C dangling bond (backed by three Si, a C adatom over a second-layer C) with added F near the interface of nitrided SiO2 on the polar faces of 4H-SiC, 0.4 Å into nitrided a-SiO2 from interface 1 (Si-face 4H-SiC(0001)/SiO2) by HISS (remark: one site in one model; one charge is only metastable; a lower structure may be missing; the same calculation in HSE06 missed its lab check) -> +1/0 CTL referenced to the 4H-SiC VBM -0.85 eV